{"formula": "Ba₃Se₂Te", "sg": "P-3m1, trigonal", "xc": "TM", "volume per atom [Å³/atom]": 38.1}
{"formula": "SnCdCu₂S₂Te₂", "sg": "Fmm2, orthorhombic", "case": "under an applied pressure of 2 GPa", "xc": "SG4", "volume per atom [Å³/atom]": 24.0}
{"formula": "InSb₂Se", "sg": "P-1, triclinic", "xc": "GGA-PBEsol", "volume per atom [Å³/atom]": 31.3}
{"formula": "In2AsPSe6Te2", "sg": "P1", "xc": "PET-OMat-S (machine-learned potential)", "volume per atom [Å³/atom]": 32.2}